MgPtIn4 (I4/mcm), Al substituting for Pt, 1 in 4; hybrid DFT (HSE06) (remark: doubtful: it includes the strain energy of another functional's geometry); substitution energy E_sub 2.3 eV
bismuth niobate (P1̄), substitutional zinc on the bismuth site (6-fold site), 1/4 substitution; hybrid DFT (HSE06); substitution energy E_sub 1.4 eV
Al1 Mo3 Nb3 Pt1 (R3), substitutional zinc on the aluminum site, 1/4 substitution; r2SCAN+SOC (remark: doubtful: it includes the strain energy of another functional's geometry); substitution energy E_sub 1.0 eV
zirconium triselenide (P2₁/m), substitutional lithium on the selenium site (site 2 of 3), 1/24 substitution; vdW-DF-C09 (remark: doubtful: it includes the strain energy of another functional's geometry); substitution energy E_sub -1.5 eV
Ga1 O2 P1 S2 (P1), substitutional antimony on the sulfur site (site 1 of 2), 1/12 substitution; DFT-PBEsol; substitution energy E_sub 2.2 eV
In1 N3 Sc1 Y1 (Pmmn), substitutional lead on the indium site, 1/8 substitution; SCAN+rVV10 (remark: doubtful: it includes the strain energy of another functional's geometry); substitution energy E_sub 2.5 eV
Nb1 Ta2 W3 (C2/m), substitutional molybdenum on the tantalum site (site 2 of 3), 1/12 substitution; DFT (LDA) (remark: doubtful: it includes the strain energy of another functional's geometry); substitution energy E_sub -0.1 eV
L10 AuCu, substitutional mercury on the gold site, 1/16 substitution; PET-OMat-S (machine-learned potential); substitution energy E_sub 0.6 eV
F2 H2 Sn1 (P2₁), substitutional gallium on the tin site, 1/6 substitution; HSE06+D3(BJ) (remark: doubtful: it includes the strain energy of another functional's geometry); substitution energy E_sub 1.0 eV
Mo1 Ni4 Pt1 (F4̄3m), substitutional copper on the nickel site, 1/16 substitution; r2SCAN+rVV10; substitution energy E_sub 0.3 eV
Cl6 Hg1 K2 Pb1 (R3), substitutional strontium on the potassium site (site 2 of 2), 1/6 substitution; DFT (LDA) (remark: doubtful: it includes the strain energy of another functional's geometry); substitution energy E_sub -0.5 eV
Pb2SnSe2Te (P3m1), Sb substituting for Sn, 1 in 4; DFT (LDA) (remark: doubtful: it includes the strain energy of another functional's geometry); substitution energy E_sub 0.9 eV
Al2 In4 N1 P5 (Pm), substitutional tin on the phosphorus site (site 4 of 5), 1/10 substitution; DFT (r2SCAN) (remark: doubtful); substitution energy E_sub 2.3 eV
Ag1 F6 Pd1 (P1̄), substitutional chlorine on the fluorine site (site 1 of 6), 1/36 substitution; DFT (r2SCAN); substitution energy E_sub 1.2 eV
Ga3 La4 Sn1 (Pmm2), substitutional germanium on the gallium site (site 1 of 3), 1/12 substitution; hybrid DFT (HSE06); substitution energy E_sub -0.6 eV
thortveitite (Sc2Si2O7) (C2/m), Se substituting for Si, 1 in 8; r2SCAN+D3(BJ)-ATM; substitution energy E_sub 8.9 eV
Au1 Cu7 Sn8 (P2/m), substitutional arsenic on the tin site (site 3 of 3), 1/16 substitution; hybrid DFT (HSE06); substitution energy E_sub 0.3 eV
Au1 Ga5 Te8 (C2), substitutional bromine on the tellurium site (site 2 of 4), 1/16 substitution; hybrid DFT (HSE06) (remark: doubtful); substitution energy E_sub 0.2 eV
A15 V₃Pd (Pm3̄n), substitutional niobium on the palladium site, 1/8 substitution; DFT (r2SCAN); substitution energy E_sub 0.6 eV
S1 Se1 Te1 Zn3 (Pm), substitutional arsenic on the tellurium site (site 1 of 2), 1/4 substitution; DFT (r2SCAN) (remark: doubtful); substitution energy E_sub 1.1 eV
Ba4Ca5 (I4/mmm), Y substituting for Ba, 1 in 12; hybrid DFT (HSE06); substitution energy E_sub 0.8 eV
Au3 Mn1 Pd12 (P4/mmm), substitutional cobalt on the palladium site (site 5 of 5), 1/24 substitution; DFT (r2SCAN); substitution energy E_sub 0.1 eV
SnGe3 (I-42d), Ga substituting for Sn, 1 in 8; r2SCAN+SOC (remark: doubtful: it includes the strain energy of another functional's geometry); substitution energy E_sub 0.0 eV
Al5 Ni4 Ru1 (P4/mmm), substitutional lead on the aluminum site (site 3 of 3), 1/20 substitution; PET-MAD-S 1.6 (machine-learned potential); substitution energy E_sub 3.0 eV